{"compound": "In8P7As", "space_group": "Pmmm", "method": "N12", "electronic density of states near the Fermi level (within about 0.4 eV) [states/eV per atom]": 0.475}
{"compound": "Ta2Pd", "space_group": "P4/nmm", "method": "PBEsol", "electronic density of states near the Fermi level (within about 0.4 eV) [states/eV per atom]": 0.780}
{"compound": "VPt3", "space_group": "Pm-3m", "system": "Ti_V, 1 out of 8", "method": "r2SCAN", "electronic density of states near the Fermi level (within about 0.4 eV) [states/eV per atom]": 0.805, "electron spin polarization in an energy window around E_F [%]": 61.31, "net spin magnetic moment per cell [μ_B]": 9.449, "maximum spin magnetic moment on a single atom [μ_B]": 1.724}
{"compound": "SrPd2In", "space_group": "Pmmn", "method": "r2SCAN", "electronic density of states near the Fermi level (within about 0.4 eV) [states/eV per atom]": 0.366}
{"compound": "Cr3Ni", "space_group": "Pm-3n", "system": "Zn substituting for Ni, 1 in 8", "method": "r2SCAN", "electronic density of states near the Fermi level (within about 0.4 eV) [states/eV per atom]": 1.262}
{"compound": "Zr2Co6B", "space_group": "Fm-3m", "system": "Fe_Co, 1 out of 24", "method": "PBEsol", "electronic density of states near the Fermi level (within about 0.4 eV) [states/eV per atom]": 0.882, "electron spin polarization in an energy window around E_F [%]": -11.37, "net spin magnetic moment per cell [μ_B]": 5.434, "maximum spin magnetic moment on a single atom [μ_B]": 0.465}
{"compound": "Ca2IrRhGe4", "space_group": "Amm2", "method": "HSEsol", "electronic density of states near the Fermi level (within about 0.4 eV) [states/eV per atom]": 0.340}
{"compound": "Pd2B", "space_group": "Pnnm", "system": "P_B, 1 out of 8", "method": "r2SCAN", "electronic density of states near the Fermi level (within about 0.4 eV) [states/eV per atom]": 0.236}
{"compound": "TaNbSi3C5", "space_group": "P3m1", "system": "Hf_Ta, 1 out of 4", "method": "LDA", "electronic density of states near the Fermi level (within about 0.4 eV) [states/eV per atom]": 0.322}
{"compound": "V7Sn", "space_group": "I4/mmm", "system": "Cr_V (8-fold site), 1 out of 28", "method": "r2SCAN+SOC", "electronic density of states near the Fermi level (within about 0.4 eV) [states/eV per atom]": 1.083}
{"compound": "Hf3Cu4Si4", "space_group": "C2/m", "system": "neutral Cu_Hf (6-fold site), 33-atom host supercell", "method": "r2SCAN", "electronic density of states near the Fermi level (within about 0.4 eV) [states/eV per atom]": 0.317}
{"compound": "Mo3Ru", "space_group": "Pm-3n", "system": "Ag_Ru, 1 out of 8", "method": "r2SCAN", "electronic density of states near the Fermi level (within about 0.4 eV) [states/eV per atom]": 1.017}
{"compound": "CaYPt4Sn2", "space_group": "P-6m2", "system": "Ag_Pt (next to 3 Ca, 4 Pt, 3 Sn and 1 Y), 1 out of 16", "method": "HSE06", "electronic density of states near the Fermi level (within about 0.4 eV) [states/eV per atom]": 0.387}
{"compound": "Y8Sn5Bi", "space_group": "I-4", "method": "r2SCAN+SOC", "electronic density of states near the Fermi level (within about 0.4 eV) [states/eV per atom]": 0.656}
{"compound": "Zr6CO", "space_group": "R32", "method": "PBEsol", "electronic density of states near the Fermi level (within about 0.4 eV) [states/eV per atom]": 0.800}
{"compound": "CaZn", "space_group": "P63/mmc", "method": "PBEsol", "electronic density of states near the Fermi level (within about 0.4 eV) [states/eV per atom]": 0.754}
{"compound": "RhPt4Cu7", "space_group": "P-3m1", "system": "Al_Pt (site 2 of 2), 25% Al substitution", "method": "rSCAN", "electronic density of states near the Fermi level (within about 0.4 eV) [states/eV per atom]": 0.540}
{"compound": "W2TiMoTe8", "space_group": "P3m1", "system": "Sb_Te (site 8 of 8), 1 out of 24", "method": "LDA", "electronic density of states near the Fermi level (within about 0.4 eV) [states/eV per atom]": 0.380}
{"compound": "CaRu2BGe2", "space_group": "P4/mmm", "system": "neutral Ca_Ru, 24-atom host supercell", "method": "WC", "electronic density of states near the Fermi level (within about 0.4 eV) [states/eV per atom]": 0.326}
{"compound": "TiTaIr2", "space_group": "P4/mmm", "system": "neutral Ir_Ti, 32-atom host supercell", "method": "r2SCAN-L", "electronic density of states near the Fermi level (within about 0.4 eV) [states/eV per atom]": 0.570}
{"compound": "Ni3Zn4", "space_group": "P63/m", "system": "In_Zn (next to 9 Ni and 3 Zn), 1 out of 16", "method": "HSE06", "electronic density of states near the Fermi level (within about 0.4 eV) [states/eV per atom]": 0.313}
{"compound": "Ti3Si", "space_group": "Pm-3n", "system": "Hf_Ti, 1 out of 24", "method": "r2SCAN+SOC", "electronic density of states near the Fermi level (within about 0.4 eV) [states/eV per atom]": 1.316}
{"compound": "Nb5Si3", "space_group": "P63/mcm", "system": "Mn_Si, 1 out of 12", "method": "PBEsol", "electronic density of states near the Fermi level (within about 0.4 eV) [states/eV per atom]": 0.732}
{"compound": "Ca2RuIr3Si4", "space_group": "P-4m2", "system": "La substituting for Ca, 1 in 8", "method": "vdW-DF-C09", "electronic density of states near the Fermi level (within about 0.4 eV) [states/eV per atom]": 0.459}